r2SCAN+rVV10 predicts that SrPa2Cl11 in I4/mcm has a 4d-projected local density of states at the Fermi level per eV per strontium atom of 0.00, a 6d-projected local density of states at the Fermi level per eV per protactinium atom of 0.007, a 5f-projected local density of states at the Fermi level per eV per protactinium atom of 5.55 and a 3p-projected local density of states at the Fermi level per eV per chlorine atom of 0.001.